DFT results

interstitial oxygen near the interfaces of SiO2 on the polar basal faces of 4H-SiC, d = 7.2 Å into 4H-SiC, interface 1, 4H-SiC (0001) (Si face)/SiO2, q = +2: bonded to 1 C + 2 Si, q = -2: bonded to 4 Si by DFT-HSE06 (remark: one site in one model; its depth differs with its charge; this method missed its lab check) → isotropic C-13 hyperfine coupling of the atom with the most spin (charge state +1) 74.2 MHz
C on N's site with added H near the interface of Al2O3 on GaN(0001), 1.5 Å deep in GaN, interface 1, Ga-face (0001) GaN/Al2O3 by DFT-HSE06 (remark: one site in one model; its depth differs with its charge; this method missed its lab check) → isotropic C-13 hyperfine coupling of the atom with the most spin (charge state +3) 48.3 MHz
C replacing O, plus added H, near the interface of an amorphous Al2O3 layer on amorphous InGa3Zn2O8, d_int = 5.9 Å (in a-InGa3Zn2O8, from interface #1) by DFT-HSE06 (remark: one site in one model; this method missed its lab check) → isotropic C-13 hyperfine coupling of the atom with the most spin (charge state +2) 76.1 MHz
C on O's site with added H near the interface of amorphous HfO2 on amorphous In3GaZn2O8, 2.5 Å into the amorphous In3GaZn2O8 from interface 1 by DFT-HSE06 (remark: one site in one model; this method missed its lab check) → isotropic C-13 hyperfine coupling of the atom with the most spin (charge state 0) 66.8 MHz